When an In atom (bonded to 6 O at 2.09 to 2.34 Å) in amorphous In-Ga-Zn oxide (In:Ga:Zn = 2:1:3) (defect-free, quenched sample 7) is calculated with r2SCAN with semicore states (remark: such values missed their lab check, which had only other elements; a learned potential made the glass; the sign means little, as η is near 1), the quadrupole coupling constant C_Q of ¹¹⁵In is -207 MHz.
When an O atom (bonded to 3 Ga at 1.83 to 2.04 Å) in amorphous Ga2O3 (defect-free, quenched sample 8) is calculated with LAK on r2SCAN geometries (remark: such values missed their lab check; a learned potential made the glass), the ¹⁷O quadrupolar coupling constant C_Q is 5.05 MHz.
We ran HSE06 on r2SCAN geometries on InSb:Sn (F-43m, N_Sn = 4.5×10²⁰ cm⁻³, 3.12% of In sites) (periodic array of neutral dopants, at the undoped r2SCAN+rVV10 lattice, no spin-orbit coupling) (remark: this method missed its lab check) and found that its increase in the optical gap ΔEg,opt (undoped host, rigid bands, equal electron density) is 1.046 eV, its m*e,opt of the undoped host in the RBA at matched carrier density is 0.177 m0 and its unscreened plasma frequency ħω_p (rigid-band model of the undoped host, same electron density) is 1.87 eV.
We ran r2SCAN with a full core hole on an O atom (neighbours Ga at 1.86 Å (which has 4 O), Zn at 1.96 Å (5 O), In at 2.22 Å (6 O), In at 2.30 Å (5 O); 1.55 Å from the defect) at an O vacancy (charge +2; the missing O was bonded to 3 In and 1 Zn; nearest metals In at 1.8 Å, Zn at 2.2 Å, In at 2.4 Å, In at 2.6 Å and Zn at 3.3 Å) in a-InGaZnO4 obtained at a quenching rate of 270 K ps⁻¹ (remark: such values missed their lab check; a learned potential made the glass; includes a lasting rearrangement of the glass) and found that its O K-edge absorption onset shift relative to the same atom without the defect is 0.39 eV and its O K-edge XANES centroid shift (same atom, with defect minus without) is 0.22 eV.
When the complex formed by a substitutional Zr impurity at the La site and a substitutional Hf impurity at the La site (Zr(La)–Hf(La)) in hexagonal lanthana in #164 (charge +1, spin 1/2, about Cs symmetry, nucleus: La with 7 O at 2.39 to 2.65 Å, 4.0 Å from the atom with the most spin, mean of 2 alike) is calculated with PBEsol on HSE06 geometries (remark: this charge is never the stable one; the isotropic part lacks core polarization), the isotropic hyperfine constant a_iso of ¹³⁹La is 19.6 MHz and the axial component T of the ¹³⁹La A-tensor (A∥ = a_iso + 2T) is 0.42 MHz.
We ran r2SCAN on HSE06 geometries on the complex formed by a H interstitial defect and an In vacancy defect (H(i)–Vac(In)) in indium(III) phosphide (charge -1, spin 1/2, about Cs symmetry, nucleus: P with 4 In at 2.56 to 2.57 Å, 4.06 Å from the atom with the most spin, mean of 2 alike) and found that its Voronoi atomic spin population ρ is 0.046 electrons.
When a substitutional Ta impurity at the Si site (Ta(Si)) in zinc-blende Si0.5Ge0.5 (an ordered alloy, charge 0, spin 1/2, about D2d symmetry, nucleus: Ge with 4 Si at 2.40 Å, 8.21 Å from the atom with the most spin, mean of 8 alike) is calculated with HSE06 (remark: the isotropic part lacks core polarization), the isotropic hyperfine coupling A_iso of the ⁷³Ge nucleus is -0.50 MHz and the uniaxial part (A∥ − A_iso)/2 of the Ge-73 hyperfine tensor is -0.02 MHz.
We ran rev-vdW-DF2 on the band of the twist of CH2 bonded to C and S (mixed with the rock of CH3 bonded to C; one mode per cell) at the reacting site after the step EtSH → SEt* + H* (EtSH dissociates at a bond to H) on clean W(110) (1.1 nm² cell) (remark: not checked against measurements; the product may have lower forms) and found that its IR band intensity per simulation cell (electric field along the surface normal) is 0.3 km/mol.
When a surface O atom (bonded to 2 Hf, and to C of the adsorbate; level with the adsorbate-free surface's top heavy atom) beside intact adsorbed C2H4 on clean (001)-oriented monoclinic HfO2 surface (coverage 0.95 per nm²) is calculated with r2SCAN+rVV10 (remark: the surface is metastable, as it has a lower form; a bond of the surface opens), the smallest bond length d(O–Hf) is 2.07 Å, the d_max(O–Hf) is 2.21 Å and the distance from surface O to the bonded C atom of the adsorbate is 1.46 Å.
When N:HfO2 (antipolar Pbca, N on 3.12% of anion sites, compensating V_O on 1.56% of O sites) (clamped to the polar phase's (111) plane at -2% biaxial strain, in its own lowest orientation, Hf32O61N2 cell) is calculated with PBEsol (remark: not checked against measurements), the ΔE relative to the polar Pca2_1 film is -13.9 meV per formula unit.
When an N dangling bond (backed by two Si) near the interface of Si3N4 on the polar faces of GaN (2.4 Å into the amorphous Si3N4 from interface 2, the N face, (000-1), of GaN against Si3N4, total charge 0, reaction: N• + H2 → N-H + H) is calculated with LC-ωPBE (remark: one path at one site in one model; not checked against measurements), the ΔE of reaction, isolated reactants to isolated products is 0.16 eV.
We ran DLPNO-CCSD(T)/CBS//B3LYP-D4 plus ωB97M-V/SMD solvation on the aqueous cleavage of the Si-H bond of Si(OH)3-H by F⁻ with NH4⁺ (3 further explicit waters, etchant at 1 mol/L, its parts already together, associative path) (remark: this method missed its lab check) and found that its ΔG of the reactant complex vs. separated reactants (25 °C) is 17.0 kJ/mol, its ΔG_TS1 relative to the sum of the isolated reactants (Si–F bond making, T = 25 °C) is 38.0 kJ/mol, its Gibbs free energy of the intermediate (adduct) relative to the separated reactants at 25 °C is 28.7 kJ/mol, its Gibbs free energy of TS2 (Si–H bond cleavage with H transfer) relative to the separated reactants at 25 °C is 80.1 kJ/mol and its Gibbs free energy of the product complex relative to the separated reactants at 25 °C is -68.1 kJ/mol.